DFT results

Crystal	Space group	System	Theory	Remark	Phonon frequency at the scattering resonance [THz]
3C-SiC	F-43m	niobium substituting for silicon, charge +1	PBEsol (partly with r2SCAN force constants) + T-matrix	not checked against measurements; the defect's scattering is probably a little low; a weak resonance can come from the cell's size; from a small supercell, whose images affect the defect strongly	4.9
cubic C	Fd-3m	substitutional zinc atom, charge -2	r2SCAN + T-matrix	not checked against measurements	8.0
BN	F-43m	interstitial Si, neutral	HSE06 (partly with r2SCAN force constants) + T-matrix	not checked against measurements; from a small supercell, whose images affect the defect strongly	5.3
wurtzite AlN	P63mc	hydrogen substituting for nitrogen, charge -2, H relaxed off the site, like an interstitial beside a vacancy	r2SCAN + T-matrix	not checked against measurements; the defect's scattering is probably a little low; a weak resonance can come from the cell's size; its structure depends on the supercell's size	4.3